r2SCAN+rVV10 gives tetragonal PbTiO3(100) covered by cubic TiPtGe(110) a work of separation of 1.83 J/m², a shortest distance across of 1.82 Å and an interface dipole of 1.70 eV.

r2SCAN+rVV10 gives Mo(110) on a baddeleyite-type ZrO2(001) substrate (remark: this method failed a lab check: a work of adhesion's change between two substrates) a work of separation of 2.24 J/m², a work of adhesion (at most twice the metal's surface energy) of 2.24 J/m² and a contact angle of 110 degrees.

r2SCAN+rVV10 predicts that I4mm BaSrTi2O6(110) [perovskite (100)] on P4mm PbTiO3(100) has a work of separation of 2.75 J/m², a shortest distance across of 1.95 Å and an interface dipole of -2.80 eV.

r2SCAN+rVV10 gives rhombohedral CaSnO3(01-12) covered by cubic CdS(110) a work of separation of 0.63 J/m², a shortest distance across of 2.23 Å and an interface dipole of 0.88 eV.

r2SCAN+rVV10 gives trigonal BaMg2As2(10-11) covered by hexagonal CdSe(10-10) a work of separation of 0.62 J/m², a shortest distance across of 2.64 Å and an interface dipole of 1.66 eV.

r2SCAN+rVV10 gives cubic LaPd3(111) covered by hexagonal CuS(0001) a work of separation of 2.02 J/m², a shortest distance across of 2.56 Å and a contact potential of 2.08 eV.

r2SCAN+rVV10 gives cubic Bi4Ge3O12(110) covered by cubic V(110) (remark: this method failed a lab check: work of separation) a work of separation of 3.94 J/m².

r2SCAN+rVV10 gives cubic BN(100) covered by cubic SrTiO3(100) a work of separation of 3.03 J/m², a shortest distance across of 1.37 Å and an interface dipole of -0.67 eV.

r2SCAN+rVV10 gives cubic LaAlO3(110) covered by tetragonal BaWO4(001) a work of separation of 0.89 J/m², a shortest distance across of 1.96 Å and an interface dipole of -1.31 eV.

r2SCAN+rVV10 predicts that cubic Cu3TaS4(110) covered by rhombohedral CaPdF6(01-12) has a work of separation of 0.59 J/m², a shortest distance across of 1.88 Å and an interface dipole of 1.68 eV.

r2SCAN+rVV10 gives cubic La2Zr2O7(110) covered by rhombohedral BaTiO3(11-20) a work of separation of 1.15 J/m², a shortest distance across of 1.88 Å and an interface dipole of 0.54 eV.

r2SCAN+rVV10 predicts that orthorhombic Ba2PdF6(100) covered by orthorhombic Zn2SnO4(001) [spinel (100)] has a work of separation of 1.33 J/m², a shortest distance across of 2.09 Å and an interface dipole of 1.62 eV.

r2SCAN+rVV10 gives CuZn(110) on a LaScO3(001) substrate (remark: this method failed a lab check: a work of adhesion's change between two substrates) a work of separation of 1.14 J/m², a work of adhesion (at most twice the metal's surface energy) of 1.14 J/m² and a contact angle of 107 degrees.

r2SCAN+rVV10 gives cubic Gd2O3(110) covered by trigonal Si3N4(10-10) a work of separation of 2.80 J/m², a shortest distance across of 1.62 Å and an interface dipole of 2.34 eV.

r2SCAN+rVV10 gives trigonal SnSe2(0001) covered by hexagonal Hf(0001) (remark: this method failed a lab check: work of separation) a work of separation of 3.65 J/m².

r2SCAN+rVV10 predicts that rhombohedral Ni3S2(10-11) covered by cubic NbN(100) has a work of separation of 1.58 J/m², a shortest distance across of 1.88 Å and a contact potential of -1.71 eV.

r2SCAN+rVV10 gives Pbcn BiVO4(010) on F-43m BeS(110) a work of separation of 0.85 J/m², a shortest distance across of 1.61 Å and an interface dipole of -0.66 eV.

r2SCAN+rVV10 predicts that orthorhombic SiB3(100) covered by hexagonal WN(10-12) (remark: this method failed a lab check: work of separation) has a work of separation of 4.30 J/m².

r2SCAN+rVV10 predicts that orthorhombic BaCeO3(001) covered by cubic BaZrO3(110) has a work of separation of 2.64 J/m², a shortest distance across of 2.09 Å and an interface dipole of 0.36 eV.

r2SCAN+rVV10 gives tetragonal V5Si3(110) covered by hexagonal Ru7B3(11-20) a work of separation of 5.62 J/m², a shortest distance across of 2.21 Å and a contact potential of 0.90 eV.

r2SCAN+rVV10 predicts that P-31m Ta2N(10-10) on C2/c LuNbO4(010) (remark: this method failed a lab check: work of separation) has a work of separation of 2.61 J/m².

r2SCAN+rVV10 gives tetragonal CaCrO4(110) covered by cubic LuPd(110) (remark: this method failed a lab check: work of separation) a work of separation of 2.27 J/m².

r2SCAN+rVV10 predicts that R-3m PdCoO2(0001) on I-42m Ag2ZnSnS4(103) (remark: this method failed a lab check: work of separation) has a work of separation of 2.66 J/m².

r2SCAN+rVV10 predicts that TiAl(101) on a B-ended AlB2(10−14) substrate (remark: this method failed its lab check) has a work of separation of 3.50 J/m², a work of adhesion (at most twice the metal's surface energy) of 3.50 J/m² and a contact angle of 45 degrees.